Computed values

According to phonons alone in r2SCAN, at 300 K, Sc₅S₇ (space group #12) has an electronic mean free path ℓ at T = 300 K from r²SCAN, with any spin–orbit coupling correction included of 6.9 nm and a phonon-limited electrical resistivity at 300 K (r2SCAN, including any spin-orbit correction) of 82.41 micro-ohm cm.

According to DFT-r2SCAN, AgBe2GaSe4 (space group I-42m) has a lattice thermal conductivity κ_a at 300 K from r2SCAN BTE calculations of 6.01 W m-1 K-1, a κ_lat,b (300 K, BTE, r2SCAN) of 6.01 W m-1 K-1, a lattice thermal conductivity along [001] at 300 K obtained by solving the BTE with r2SCAN force constants of 4.77 W m-1 K-1, a cutoff MFP giving half of the total lattice thermal conductivity at 300 K by the BTE with the r2SCAN meta-GGA of 69.5 nm, a r2SCAN-BTE orientationally averaged lattice thermal conductivity at 300 K in the isotopically pure limit of 5.74 W m-1 K-1 and a proportion of the scattering of heat-conducting phonons due to four-phonon processes at 300 K with the r²SCAN meta-GGA of 15.3 %.

According to r2SCAN+rVV10 with the gap of HSE06, with independent particles, SrBi₂O₄ (space group #12) (gap: HSE06, wavelength: 193, period: 100, width: 30, height: 100) has a film n at 193 nm of 2.19 and an imaginary part of the film's refractive index at 193 nm of 1.18.

At the Boltzmann equation in PET-MAD, on a structure that the potential relaxed and DFT didn't level, Bi4CdO9 (space group P2/c) (temperature: 300) shows an off-diagonal share of the lattice thermal conductivity at 300 K in an MLIP-based BTE calculation of 43.40 %, a four-phonon scattering rate normalized to the total rate for heat-carrying phonons at 300 K (BTE with MLP force constants) of 16.3 %, a MFP below which phonons contribute 50% of κ_lat at 300 K (ML potential, BTE) of 4.5 nm, a BTE-calculated a-axis lattice thermal conductivity κ_L at T = 300 K using a machine learning potential (MLP) of 0.95 W m-1 K-1, a lattice thermal conductivity along the b axis at 300 K from the Boltzmann transport equation with a machine-learning potential of 1.03 W m-1 K-1 and a lattice thermal conductivity κ_L in the c direction at 300 K from the phonon BTE with a machine learning interatomic potential of 1.07 W m-1 K-1.

At the DFT-r2SCAN level, Y₃S₄ (space group #160) shows a width of the transparency window above the lowest plasmon of 0.01 eV, a spectral width of the hyperbolic region of 0.79 eV, a chroma √(a*² + b*²) of 9, a perceptual lightness L* of 48, a red–green coordinate a* of 3 and a CIE b* of -8.

At the Meep, on r2SCAN level, spinel magnesium manganite (space group #141) (gap: own, wavelength: 193, period: 100, width: 30, height: 150) shows a 193 nm extinction ratio as a wire-grid polarizer of 30.0 dB and a WGP transmittance at 193 nm of 30 %.

At the DFT-r2SCAN level, LiCd₂InSe₄ (space group #31) shows a B_0 of 41 GPa.

According to r2SCAN, for the best-conducting or the mean polarisation, NbW₄ (space group #12) (remark: above a zero of ε1 at 2.16 eV that is too damped to count) has a lowest plasmon energy (best-conducting or mean polarization) of 15.44 eV.

According to DFT-r2SCAN, the (110) surface plane of B2 CaPd has an E_vac − E_F of 3.10 eV.

At the Boltzmann equation in PET-OMat, on a structure that the potential relaxed and DFT didn't level, Y₆Pt₂C (space group #12) (temperature: 300) shows an average phonon linewidth-to-frequency ratio at 300 K from the Boltzmann transport equation with a machine-learned interatomic potential of 2.90 %, an off-diagonal share of the lattice thermal conductivity at 300 K in an MLIP-based BTE calculation of 8.54 %, a four-phonon scattering rate normalized to the total rate for heat-carrying phonons at 300 K (BTE with MLP force constants) of 5.6 % and a MFP below which phonons contribute 50% of κ_lat at 300 K (ML potential, BTE) of 15.5 nm.

At the DFT-r2SCAN level, La₂Pd₄GaGe₃ (space group #115) shows a formation energy from the elements of -0.90 eV/atom.

According to DFT-HSE06, Hf₂ZrN₄ (space group #62) has a calculated band gap of 0.70 eV.